Computed values

rhombohedral Sb2Te3 (R-3m), B on Te's site, on the 6c site with 3 Sb neighbours at a mean 3.00 Å by HSE06 => distance between B and its nearest neighbor Sb in the -1 charge state 2.29 Å, B off-site displacement, q = -1 2.13 Å, distance between B and its nearest neighbor Te in the -3 charge state 2.27 Å, B off-site displacement, q = -3 1.95 Å
Bi₃SbTe₆ (R3̄m, No. 166), boron incorporated on the tellurium sublattice, chemically ordered alloy, 3a site, 6 Bi neighbors, mean bond length 3.26 Å by HSE06 => distance between B and its nearest neighbor Sb in the +5 charge state 2.27 Å, B off-site displacement, q = +5 5.04 Å, distance between B and its nearest neighbor Te in the +1 charge state 2.29 Å, B off-site displacement, q = +1 5.12 Å, distance between B and its nearest neighbor Bi in the -3 charge state 2.69 Å, B off-site displacement, q = -3 0.00 Å